Calculated properties

TiIr on a ZnO(0001) substrate | DFT (r2SCAN) | interface energy per unit area -3.74 J/m²
Ir on ZnSe(110) | DFT (r2SCAN) | interface energy per unit area 1.77 J/m²
LaCu$_2$ on a Ga$_2$AsSb(001) substrate | DFT (r2SCAN) | interface energy per unit area -1.20 J/m²
ZrSi on CdSe(10-10) | DFT (r2SCAN) | interface energy per unit area 0.16 J/m²
TaB on an AlGaAs$_2$(001) substrate | DFT (r2SCAN) | interface energy per unit area 2.05 J/m²
TaB$_2$ on a 3C-SiC(001) substrate | DFT (r2SCAN) | interface energy per unit area 1.14 J/m²
La on AlGaN2(10-10) | DFT (r2SCAN) | interface energy per unit area -0.80 J/m²
ScAs on a 3C-SiC(001) substrate | DFT (r2SCAN) | interface energy per unit area 2.47 J/m²